Simulation summary

clean Ru(0001) vs. hydroxylated m-ZrO2(-111) with 4.5 bridging OH/nm², initial uptake of bis(ethylcyclopentadienyl)ruthenium after the inhibitor 3-hexyne (100 Pa; a layer with a one-molecule gap in each cell wherever it stays), precursor pressure of 10 Pa by transition-state theory on rev-vdW-DF2//r2SCAN+rVV10 (no better than guessing on published processes) (remark: this method missed its lab check on sticking probabilities; first steps on ideal surfaces, not a film's selectivity; this approach missed its lab check on selectivity; uptake on Ru(0001) is rough; uptake on ZrO2 is rough) → log10(R_Ru(0001)/R_ZrO2) for uptake at 150 °C 9.7, log10(R_Ru(0001)/R_ZrO2) for uptake at 250 °C 7.9, log10(R_Ru(0001)/R_ZrO2) for uptake at 350 °C 6.7
gas-phase dissociative ionization e⁻ + SiEtCl3 → SiEtCl2⁺ + Cl + 2 e⁻ by PBE0-D3(BJ)//ωB97X-D3(BJ) (remark: not checked against measurements) → thermochemical threshold at 0 K 11.89 eV
zinc blende GaN with Zn on 6.25% of the cation sites and compensating vacancies on 2.08% of the N sites, stress-free, one quasi-random Ga45Zn3N47 cell by DFT-PBEsol (remark: the same calculation in HSE06 missed its lab check) → calculated band-gap energy (counting any defect levels) 0.82 eV
gaseous SiBr3I, name: tribromoiodosilane by B2GP-PLYP-D3(BJ)//ωB97X-D3(BJ) (remark: not checked against measurements) → vertical electron affinity 0.29 eV, adiabatic electron affinity EA_ad 1.40 eV, vertical electron detachment energy of the anion 2.74 eV
ZnGaInO4 (#10), complex formed by interstitial H and interstitial F (H_i–F_i), Ga and Zn ordered in rows, charge 0, atom: F with 1 Ga at 1.93 Å, 2 Zn at 1.99 to 2.04 Å and 3 O at 2.24 to 2.32 Å, part of the defect by DFT-r2SCAN → ground-state q_Bader(F) -0.79 e
amorphous SiO2 surface at a coverage of 4.1 OH per nm², C atom (in a molecule with no bond to the surface; bonded to 2 H, N and C) of intact adsorbed BuNH2, 0.69 nm⁻² coverage by PBEsol ΔSCF on r2SCAN+rVV10 geometries (remark: not checked against measurements; one small patch, and a learned potential made the glass; the surface is metastable, as it has a lower form) → core-level C 1s binding-energy shift (relative to C bonded to 2 H, N and C in gaseous BuNH2) 0.04 eV
2H-AlN, Ga interstitial migration, path: the lowest for long-range travel within one plane, charge +3 by DFT-r2SCAN (remark: a rival form or path lies close; not checked against measurements) → lowest eigenvalue of the saddle-point elastic dipole tensor relative to the orientation-averaged ground state (positive for lattice expansion) 2.2 eV, ΔP2 (ΔP1 ≤ ΔP2 ≤ ΔP3), principal values of the saddle-point elastic dipole minus the orientation-averaged ground-state dipole, positive = expansive 5.8 eV, largest principal value of the saddle-point elastic dipole tensor relative to the orientationally averaged ground-state dipole tensor (positive for lattice expansion) 13.0 eV
pair of neutral Na and Ta atoms in vacuum, energies in the center-of-mass system, collision at zero impact parameter, lowest state found by scalar-relativistic CCSD(T) (remark: not checked against measurements; lacks spin-orbit coupling, which matters here; less sure, as one determinant describes the pair poorly) → distance of closest approach r0 at E = 1 eV 2.177 Å, distance of closest approach r0 at E = 3 eV 1.913 Å, distance of closest approach r0 at E = 10 eV 1.558 Å
GaP (#216), Mg on Ga's site at the intrinsic stacking fault on (111), q = -1 by r2SCAN (VASP) (remark: not checked against measurements; uncertain by about 0.005 eV from the potential step across the fault) → dopant segregation energy at the site closest to the fault plane, taken from the side of the polar fault with the lower dopant energy, negative values meaning segregation is favored -0.051 eV
amorphous In2O3, In atom (bonded to 6 O at 2.07 to 2.34 Å) (the lower in coupling of 2 such), defect-free, quenched sample 1 by DFT-r2SCAN (remark: such values missed their lab check, which had only other elements; a learned potential made the glass) → indium-115 quadrupolar coupling C_Q -142 MHz, quadrupolar asymmetry parameter ηQ 0.33
the gas-phase dissociation SiFCl⁺ → SiF + Cl⁺ by ωB97M-V//ωB97X-D3(BJ) (remark: not checked against measurements) → 0 K dissociation energy 7.60 eV
wurtzite Zn0.67Mg0.33O with Be on 16.7% of the cation sites, stress-free, one quasi-random Zn24Mg16Be8O48 cell, uniform polarization reversal through the layered hexagonal structure by r2SCAN+rVV10 → anion switching displacement relative to the cations (mean) 1.160 Å, path-averaged dynamical charge of the anion -2.00 e